Computed values

compound, theory, nearest Ru neighbor distance at the minimum-energy binding site [Å], "adatom z coordinate at its ground-state site, with the clean surface's topmost atom at z = 0 [Å]", net atomic charge from Bader analysis at the most stable site [e], size of the adatom's Hirshfeld spin moment at its lowest-energy binding site [Bohr magnetons]
Pt adatom on Ru(10-10), DFT-PBEsol, 2.59, 1.53, -0.38, 0.00